[r2SCAN+rVV10] Cs2MnVSe4 (P4222), (102) surface (remark: may be polar): surface energy per unit area = 0.41 J/m^2
[r2SCAN meta-GGA] Li₅SbSe (I4₁md), (112) surface: surface energy per unit area = 0.40 J/m^2
[r2SCAN+rVV10] mercury zinc selenide (HgZn₄Se₅) (I4̄), (120) surface: surface energy per unit area = 0.49 J/m^2
[r2SCAN+rVV10] As₂Be₂Mn₂Te₁₀Zn₉ (P3m1), (011̄1) surface: surface energy per unit area = 0.70 J/m^2